Calculated properties

lanthanum copper oxide (LaCu3O4) (space group No. 223), pressurized to 12 GPa / DFT (r2SCAN) / calculated E_gap 0.00 eV
CaPS3 (space group No. 148) / HSE06+D3 / calculated direct band gap 3.962 eV
manganese iron rhodium germanide (MnFeRhGe) (space group No. 216) / PET-OMat-S (machine-learned potential) / isotropic shear modulus μ (Hill approximation) 72.58 GPa / aggregate Young's modulus Y (VRH) 191.7 GPa / stiffness matrix element C11 239.2 GPa / stiffness matrix element C12 147.2 GPa / stiffness matrix element C44 98.56 GPa / νH 0.320
HfNb3O8 (space group R-3m), +1% biaxial strain in the (0001) plane / DFT (r2SCAN) / cell volume per atom 10.4 Å³ per atom
perovskite TaKO3, initial space group: Pm-3m / DFT (r2SCAN) / incompressibility 210 GPa; vs lab value: bulk modulus 235 GPa (cubic perovskite, adiabatic)
La2NiSb (space group Pnma), -1% uniaxial strain along [001] / PET-OMat-S (machine-learned potential) / cell volume per atom 27.8 Å³ per atom
gold aluminum sulfide (AuAlS2) (space group No. 84) / DFT-PBEsol (remark: doubtful: it relaxed to a cell whose proportions differ from the given one's by over 8%) / cell volume per atom 25.0 Å³ per atom
Mn-Nb-Zn compound Mn3NbZn8 (space group No. 156) / DFT (r2SCAN) / cell parameter a 4.985 Å / lattice parameter c 8.133 Å / theoretical density 7.406 g/cc / average nearest-neighbour interatomic distance 2.586 Å / shortest Mn–neighbor distance in the first coordination shell 2.834 Å / longest Mn–neighbour distance in the first coordination sphere 3.118 Å
Ti2Ni3 (space group Cmcm), +2% uniaxial strain along [100] / SG4 / cell volume per atom 12.6 Å³ per atom
TaWMo2C4 (space group P3m1) / MACE-MPA-0 (machine-learned potential) / cell volume per atom 10.6 Å³ per atom
Ni2In-type FeMnGe (space group No. 194), +2% [1-100] uniaxial strain / PBEsol+DMFT / largest paramagnetic-state d-shell local moment at long times 3.095 Bohr magnetons / maximum equal-time d-shell moment 3.349 Bohr magnetons
Ag-Cu-Ru compound Ag2CuRu2 (space group No. 139) / vdW-DF3-opt1 / heat of formation 0.24 eV per atom
orthorhombic Ta3N5, uniaxially strained by +3% along [100], zero transverse strain / DFT (r2SCAN) / average nearest-neighbour interatomic distance 2.021 Å / shortest N–neighbor distance in the first coordination shell 1.959 Å / longest N–neighbour distance in the first coordination sphere 2.278 Å
GaIn4P4As (space group No. 119) / MACE-MPA-0 (machine-learned potential) / lowest optical-branch frequency at the BZ center (negative for an imaginary mode) 50.57 cm⁻¹
Pb3S2Se (space group No. 15) / DFT (r2SCAN) / calculated direct band gap 0.695 eV
nickel tungsten oxide (NiWO4) (space group No. 13), pressurized to 8 GPa / mBJ / net magnetic moment μ 0.33 μB/atom
vanadium selenide (VSe) (space group No. 194) / DFT (r2SCAN) (remark: not the ground state) / net magnetic moment μ 1.50 μB/atom
NiMoF6 (space group R-3), +2.4% uniaxial strain along [0001] / DFT-PBEsol / net magnetic moment μ 0.00 μB/atom
CdLi2SiTe4 (space group No. 121) / PET-MAD-S 1.6 (machine-learned potential) / isotropic shear modulus μ (Hill approximation) 13.38 GPa / aggregate Young's modulus Y (VRH) 34.80 GPa / stiffness matrix element C11 43.12 GPa / stiffness matrix element C12 27.74 GPa / stiffness matrix element C13 20.89 GPa / stiffness matrix element C33 38.72 GPa
Cu-Zr compound CuZr (space group No. 8), -1.5% [001] uniaxial strain / DFT (r2SCAN) / cell volume per atom 17.3 Å³ per atom
barium strontium titanium oxide (BaSrTi2O6) (space group No. 8) / DFT (r2SCAN) / heat of formation -3.47 eV per atom
Sr2YNbO6 (space group P21/c), at 8 GPa / DFT (r2SCAN) / conduction-band effective mass 0.84 m_e
PbFeC2O6 (space group R-3m) / DFT-PBEsol / largest single-site spin moment (m_max) 3.357 Bohr magnetons
LiKSeO4 (space group No. 119) / DFT-PBEsol (remark: doubtful: a missing or small moment may come from starting with too little spin, or none) / total-energy difference E − E(ordered F-43m) 652.0 meV atom⁻¹
strontium lanthanum aluminum germanide (SrLa2Al2Ge4) (space group No. 2), atomic ordering with P-1 symmetry / DFT (r2SCAN) / cell volume per atom 23.5 Å³ per atom
Y2ZnGeN4 (space group No. 121) / MS0 / cell volume per atom 14.7 Å³ per atom
Mg4Na2KCsP4 (space group No. 107) / PBE0 / calculated direct band gap 2.605 eV
chalcopyrite AgInS2 (space group I-42d), +2.25% biaxial strain in the (001) plane, other dimensions held / hybrid DFT (HSE06) / average nearest-neighbour interatomic distance 2.533 Å / shortest S–neighbor distance in the first coordination shell 2.499 Å / longest S–neighbour distance in the first coordination sphere 2.634 Å
Mn-Co-Pd-Ni compound MnCoPd2Ni8 (space group No. 2), under biaxial strain of +1.6% in the (001) plane / hybrid DFT (HSE06) / calculated E_gap 0.00 eV
magnesium vanadium tantalum oxide (MgV2TaO6) (space group No. 146) / CHGNet 0.3.0 (machine-learned potential) (remark: without LO-TO splitting) / highest phonon wavenumber at q = 0 (without LO–TO splitting) 597 cm⁻¹
V5Ag7 (space group C2/m), on the lattice of V5Pd7 / DFT-PBEsol (remark: doubtful) / density of electronic states g(E) within roughly 0.4 eV on either side of the Fermi level 0.993 states/eV per atom / spin polarization near EF -1.39 % / largest single-site spin moment (m_max) 1.008 Bohr magnetons
magnesium copper nitride (Mg3CuN) (space group No. 221) / hybrid DFT (HSE06) / calculated E_gap 0.00 eV